| Crystal | Space group | System | Theory | Computed energy gap [eV] |
|---|---|---|---|---|
| Sc2AlGaN4 | Pm | 2:2 superlattice | DFT-HSE06 | 3.8 |
| Ba4SeSTe2 | Pmm2 | - | LAK | 2.0 |
| LaScZr2P4 | P2/m | 1:1 superlattice | DFT-HSE06 | 0.0 |
| Sc2SbS | R-3m | - | vdW-DF2 | 0.0 |
| CaLaGa4 | F-43m | - | DFT-HSE06 | 0.0 |
| NaCaSb | F-43m | - | DFT-HSE06 | 2.2 |
| TaNb2In | P2/m | 1:1 superlattice | DFT-HSE06 | 0.0 |
| Sr3Ca3SeTeS4 | C2 | 2:2 superlattice | DFT-HSE06 | 2.9 |